the reaction Ru(EtCp)(dmpd)* → Ru(dmpd)* + (EtCp)* on Ru(0001) precovered with 5.0 H per nm² (1.59 nm² cell, dmpd: 2,4-dimethylpentadienyl) was studied in rev-vdW-DF2 (remark: this method missed its lab check on clean surfaces' barriers; the search may have missed a lower arrangement of the layer; any barrier to entering the layer is left out; DFT didn't follow the whole path; the saddle is mainly another motion than the bond's breaking), where its energy of the activated complex relative to the reactant in the gas phase equals -0.36 eV.
the dissociation of adsorbed MoO₂I₂ into adsorbed MoOI₂ and O on Mo(111) was studied in r2SCAN+rVV10//rev-vdW-DF2 (remark: the same calculation in rev-vdW-DF2 missed its lab check; it probably has a faster way to split), where its energy of the activated complex relative to the reactant in the gas phase equals -7.33 eV.
Within RPBE//rev-vdW-DF2, Cl loss from Ti(CH₃)Cl₃* to give Ti(CH₃)Cl₂* and Cl* on Si-terminated C49-TiSi₂(021) (a axis shortest, b axis longest) (remark: DFT didn't follow the whole path) is found to have an energy of the activated complex relative to the reactant in the gas phase of 0.63 eV.
the reaction Rh(acac)3* → Rh(CH3C(O)CHC(CH2)O)(acac)2* + H* on Rh(111) precovered with 5.1 H per nm² (1.57 nm² cell, acac: acetylacetonate) was studied in r2SCAN+rVV10//rev-vdW-DF2 (remark: the same calculation in rev-vdW-DF2 missed its lab check on clean surfaces' barriers; any barrier to entering the layer is left out; the slab's lower magnetic state isn't used), where its energy of the activated complex relative to the reactant in the gas phase equals -2.82 eV.
Within RPBE//rev-vdW-DF2, the elementary step SiH(CH₃)₃* + * → SiH(CH₃)₂* + CH₃* on Ir(111) (remark: it probably has a faster way to split) is found to have an energy of the activated complex relative to the reactant in the gas phase of 1.71 eV.
SiF₃I* → SiF₂I* + F* on Ru/Si-terminated RuSi(110) with the CsCl structure was studied in RPBE//rev-vdW-DF2 (remark: only an estimate, as no saddle converged), where its energy of the activated complex relative to the reactant in the gas phase equals 1.74 eV.
the elementary step IrH(PF₃)₄* → IrH(PF₃)₃* + PF₃* on IrAl(110) with mixed Al/Ir termination was studied in RPBE//rev-vdW-DF2 (remark: a lower path, on which other bonds change too, may exist), where its energy of the activated complex relative to the reactant in the gas phase equals 2.06 eV.
the reaction Cu(acac)2* → Cu(CH3C(O)CHC(CH2)O)(acac)* + H* on Al-terminated θ-CuAl2(001) precovered with 3.8 CH3 per nm² (1.83 nm² cell, acac: acetylacetonate) was studied in RPBE//rev-vdW-DF2 (remark: the surface itself rearranges; the search may have missed a lower arrangement of the layer), where its energy of the activated complex relative to the reactant in the gas phase equals 0.01 eV.